Simulation summary

Pd₄Ge₄SeS₃ in P1 was studied in DFT (PBEsol), where its ΔH_f equals -0.50 eV/atom.

RhY₂Si₃ in P6₃/mmc was studied in DFT (LDA) (remark: doubtful: it includes the strain energy of another functional's geometry), where its ΔH_f equals -0.99 eV/atom.

CoW in P6₃/mmc was studied in hybrid DFT (HSE06) (remark: doubtful: it includes the strain energy of another functional's geometry), where its ΔH_f equals 0.44 eV/atom.

Within DFT (r2SCAN), Cu2SiS3 in Cmc21 is found to have a ΔH_f of -0.56 eV/atom.